Computed values

Calculations on YPaO4 [I41/amd] with DFT-r2SCAN yield a volumetric mass density of 8.26 g/cm3 and a crystal binding energy relative to isolated atoms of 7.66 eV/atom. Calculations on tetragonal Pd₅ScTe [P4/mmm, no. 123] with DFT-r2SCAN yield a volumetric mass density of 9.58 g/cm3, a formation energy with respect to competing phases of 17 meV per atom, a crystal binding energy relative to isolated atoms of 4.47 eV/atom and a D(E_F) of 0.47 per eV per atom. Calculations on rhombohedral Ga₃PSe₃ [R3m, no. 160] with r²SCAN+rVV10 yield a volumetric mass density of 4.93 g/cm3, a formation energy with respect to competing phases of 43 meV per atom and a crystal binding energy relative to isolated atoms of 3.56 eV/atom. With DFT-r2SCAN, we obtain for orthorhombic Sc₅SbTe₄ [Immm, no. 71] a volumetric mass density of 5.58 g/cm3, a formation energy with respect to competing phases of 58 meV per atom, a crystal binding energy relative to isolated atoms of 4.42 eV/atom and a D(E_F) of 0.67 per eV per atom. With DFT-r2SCAN, we obtain for orthorhombic niobium(V) oxide (Nb₂O₅) [Pmmn, no. 59] a volumetric mass density of 4.49 g/cm3, a formation energy with respect to competing phases of 9 meV per atom and a crystal binding energy relative to isolated atoms of 6.75 eV/atom. In experiments on Nb2O5 (phase not stated), the density is 4.55 g/cm³ and the cohesive energy is 6.79 eV per atom. With DFT-r2SCAN, we obtain for orthorhombic ThPr₂S₅ [Pnma, no. 62] a volumetric mass density of 5.83 g/cm3 and a formation energy with respect to competing phases of -23 meV per atom. With r²SCAN+rVV10, we obtain for TaMo2O6 [P42/mnm] a volumetric mass density of 7.55 g/cm3, a formation energy with respect to competing phases of 58 meV per atom and a crystal binding energy relative to isolated atoms of 6.58 eV/atom. Calculations on tetragonal Pd₃Co₄ [I4/mmm, no. 139] with DFT-r2SCAN yield a volumetric mass density of 10.38 g/cm3, a formation energy with respect to competing phases of 47 meV per atom, a crystal binding energy relative to isolated atoms of 4.41 eV/atom and a D(E_F) of 0.76 per eV per atom. With optB86b-vdW, we obtain for monoclinic Y₄CI₅ [C2/m, no. 12] a volumetric mass density of 5.54 g/cm3, a formation energy with respect to competing phases of -20 meV per atom and a D(E_F) of 0.46 per eV per atom. With r²SCAN+U, we obtain for monoclinic Ti₆Sr₂O₁₃ [C2/m, no. 12] a volumetric mass density of 4.28 g/cm3 and a formation energy with respect to competing phases of 16 meV per atom. With DFT-r2SCAN, we obtain for Y4SbTe3 [Pm-3m] a volumetric mass density of 6.08 g/cm3, a formation energy with respect to competing phases of 15 meV per atom and a D(E_F) of 0.50 per eV per atom. Calculations on defect chalcopyrite mercury gallium telluride [I4̄, no. 82] with DFT-r2SCAN yield a volumetric mass density of 6.17 g/cm3, a formation energy with respect to competing phases of -20 meV per atom and a crystal binding energy relative to isolated atoms of 2.55 eV/atom. As measured, it has a density of 6.42 g/cm³ (tetragonal defect chalcopyrite type, directly measured density). Calculations on cubic perovskite potassium magnesium hydride with DFT-r2SCAN yield a volumetric mass density of 1.73 g/cm3, a formation energy with respect to competing phases of -17 meV per atom and a crystal binding energy relative to isolated atoms of 2.27 eV/atom. With r²SCAN+rVV10, we obtain for orthorhombic SnCu₂Tl₂S₄ [Ibam, no. 72] a volumetric mass density of 6.46 g/cm3, a formation energy with respect to competing phases of 31 meV per atom and a crystal binding energy relative to isolated atoms of 3.61 eV/atom. With r²SCAN+rVV10, we obtain for tetragonal Cu₂LaSb₂ [P4/nmm, no. 129] a volumetric mass density of 7.82 g/cm3, a formation energy with respect to competing phases of 92 meV per atom, a crystal binding energy relative to isolated atoms of 4.20 eV/atom and a D(E_F) of 0.27 per eV per atom. Calculations on cubic OsLuBa₂O₆ [Fm3̄m, no. 225] with DFT-r2SCAN yield a volumetric mass density of 8.55 g/cm3, a formation energy with respect to competing phases of -89 meV per atom and a crystal binding energy relative to isolated atoms of 6.14 eV/atom. With DFT-r2SCAN, we obtain for monoclinic Ni₂Mg₃O₆ [C2/m, no. 12] a volumetric mass density of 4.56 g/cm3, a formation energy with respect to competing phases of 156 meV per atom and a crystal binding energy relative to isolated atoms of 4.84 eV/atom. With r²SCAN+rVV10, we obtain for orthorhombic In₂RhLa₅ [Pbam, no. 55] a volumetric mass density of 6.75 g/cm3, a formation energy with respect to competing phases of 21 meV per atom, a crystal binding energy relative to isolated atoms of 4.60 eV/atom and a D(E_F) of 0.88 per eV per atom. With DFT-r2SCAN, we obtain for monoclinic Re₂Ho₂C₃ [C2/m, no. 12] a volumetric mass density of 12.50 g/cm3, a formation energy with respect to competing phases of -20 meV per atom and a D(E_F) of 0.33 per eV per atom. Calculations on hexagonal CoHf₆Sb₂ [P6̄2m, no. 189] with DFT-r2SCAN yield a volumetric mass density of 12.48 g/cm3, a formation energy with respect to competing phases of -50 meV per atom, a crystal binding energy relative to isolated atoms of 5.89 eV/atom and a D(E_F) of 0.54 per eV per atom. With r²SCAN+rVV10, we obtain for In5As3S3 [Pmm2] a volumetric mass density of 4.83 g/cm3, a formation energy with respect to competing phases of 55 meV per atom and a crystal binding energy relative to isolated atoms of 3.37 eV/atom. Calculations on BaLuCuFeO5 [P4mm] with DFT-r2SCAN yield a volumetric mass density of 7.49 g/cm3, a formation energy with respect to competing phases of 10 meV per atom and a crystal binding energy relative to isolated atoms of 5.65 eV/atom. Calculations on cubic Ir₃Y₂Dy₂ [I2₁3, no. 199] with DFT-r2SCAN yield a volumetric mass density of 11.50 g/cm3, a formation energy with respect to competing phases of 87 meV per atom and a D(E_F) of 0.45 per eV per atom. With r²SCAN+rVV10, we obtain for orthorhombic ZrHf₂N₄ [Pnma, no. 62] a volumetric mass density of 10.40 g/cm3, a formation energy with respect to competing phases of 51 meV per atom and a crystal binding energy relative to isolated atoms of 7.39 eV/atom.